Ru6ZrHf2Sc3 (Immm) was studied in PET-OMat-S (machine-learned potential), where its Hill shear modulus equals 77.59 GPa, its VRH-averaged elastic modulus E equals 201.8 GPa, its maximum zone-centre phonon frequency ω_max of the modelled cell equals 276.4 cm⁻¹, its ΔH_mix relative to ScZrRu2 (Fm-3m) and ScHfRu2 (Fm-3m) equals 0.027 meV atom⁻¹, its polycrystalline Poisson's ratio ν (Hill average) equals 0.300 and its polycrystalline longitudinal elastic wave velocity v_l equals 5.268 km s⁻¹.
Y4Sr2BaO9 (R3) was studied in SevenNet-l3i5 (machine-learned potential), where its Hill shear modulus equals 47.39 GPa, its VRH-averaged elastic modulus E equals 123.8 GPa, its elastic constant C11 equals 185.3 GPa, its elastic constant C12 equals 86.37 GPa, its elastic constant C13 equals 52.59 GPa and its elastic constant C33 equals 201.8 GPa.
Within MACE-MPA-0 (machine-learned potential), AlHg2CuTe4 (I-42m) is found to have a Hill shear modulus of 15.39 GPa, a VRH-averaged elastic modulus E of 40.90 GPa, an elastic constant C11 of 51.71 GPa, an elastic constant C12 of 32.95 GPa, an elastic constant C13 of 34.23 GPa and an elastic constant C33 of 52.97 GPa.
Au2Pt3 (R-3m) was studied in EAM (force field), where its Hill shear modulus equals 41.15 GPa, its VRH-averaged elastic modulus E equals 114.9 GPa, its elastic constant C11 equals 237.7 GPa, its elastic constant C12 equals 150.2 GPa, its elastic constant C13 equals 147.6 GPa and its elastic constant C33 equals 309.0 GPa.